Simulation summary

| Crystal | Symmetry | System | Theory | Result |
|---|---|---|---|---|
| SrLu2O4 | I4_1/amd, #141 | S substituting for O (S_O), 1 in 16 | MACE-MPA-0 (machine-learned potential) | substitutional energy 3.15 eV |
| Ta2Ni2GeSi | Pmc21 | (010) surface, 7.1 Å film | hybrid DFT (HSE06) | E_vac − EF 4.31 eV |
| Zr3Pd12In | P4/mmm, #123 | neutral vacant Zr site (Va_Zr) (site 1 of 2), 32-atom cell | optB88-vdW | DOS near EF (about ±0.4 eV) 0.572 states/eV per atom |
| Mg2AgInS4 | Cm, #8 | - | PET-OMat-S (machine-learned potential) | Hill-averaged shear modulus GH 17.02 GPa; VRH Young's modulus 45.84 GPa; Voigt-Reuss-Hill Poisson ratio ν_VRH 0.347; polycrystalline longitudinal sound velocity 4.590 km/s; S-wave velocity of the polycrystalline material 2.222 km/s; Debye temperature from elastic constants 257.5 K |